Simulation summary

formula, system, method, remark, result
"Si(111), with one OH on each top Si atom", "loss peak (mostly the O-H stretch of OH bonded to Si) in the infrared difference spectrum (after less before, reacting groups only, field normal to the surface, 20 cm-1 line width) of the step O-H* + MoO2Cl2 → O-MoO2Cl* + HCl, 1.2 nm² cell", r2SCAN+rVV10, an idealized termination; the product may have lower forms, harmonic vibrational wavenumber ν̃ 3768 cm⁻¹
bare (100) surface of TiC, "ordered monolayer of the thiol C10H5F17S (R-SH → RS* + ½ H2, R = 1H,1H,2H,2H-perfluorodecyl)", BEEF-vdW on rev-vdW-DF2 geometries, this kind of calculation missed its lab check, "packing density with the lowest energy per molecule among 2.68, 3.06 and 3.57 2.68 molecules/nm²"
Si-H bond oxidation by ClO⁻ in water (Si cluster model Si(SiH3)F2-H), "3 additional explicit water molecules, 1 M etchant, stepwise oxidation", ωB97M-V/C-PCM//B3LYP-D4, "this method missed its lab check; the change with temperature is unreliable; only the oxidant's O transfer was searched, and its Cl transfer may be much faster", common logarithm of the transition-state theory (TST) rate per bond per second in 1 molar etchant at 80 °C 4.5
perovskite cell of 8 BaTiO3 units with co-substitution of 6 Ba by Sr and 6 Ti by Hf, "one special quasirandom structure, stress-free, monoclinic Cc", r2SCAN+rVV10, not checked against measurements, theoretical band-gap energy 3.37 eV